DFT results

Crystal	Space group	System	Theory	Remark	Result
Sc-Mn-Ir compound Sc<sub>2</sub>MnIr<sub>3</sub>	P-3m1	-	DFT-r2SCAN	-	near-Fermi-level density of states (DOS, window half-width ≈ 0.2 eV) 0.334 states/eV per atom; spin polarization ratio near the Fermi energy 41.26 %; highest spin magnetic moment among all atomic sites 3.982 μ_B
indium aluminum antimonide (In<sub>6</sub>AlSb<sub>7</sub>)	R3m	+0.75% [1-100] uniaxial strain	DFT-r2SCAN	-	theoretical lowest direct bandgap 0.178 eV
yttrium platinum germanide (YPt<sub>2</sub>Ge<sub>2</sub>)	P4/nmm	-	PET-OMat-S (machine-learned potential)	-	K<sub>0</sub> 126 GPa
MgZnCo4S8	F-43m	-	PBEsol+DMFT	-	largest lasting magnetic moment of any d shell in the paramagnetic regime 0.018 μ_B; largest unscreened (instantaneous) d-shell local moment 1.260 μ_B
CaCu<sub>2</sub>GeTe<sub>4</sub>	I-42m	-	r²SCAN-L	-	theoretical lowest direct bandgap 0.803 eV
TaNb3Pt2Si4	Cm	-	DFT-r2SCAN	-	average distance from the Pt site to its 4 nearest neighbors 2.382 angstrom
Ir5CoAl4	P4/mmm	-	OFR2	doubtful: it includes the strain energy of another functional's geometry	E<sub>form</sub> -0.7 eV/atom
gallium bismuth selenide (Ga<sub>2</sub>Bi<sub>2</sub>Se<sub>5</sub>)	P-3m1	-	rev-vdW-DF2	-	cell volume per atom 25 Å³/atom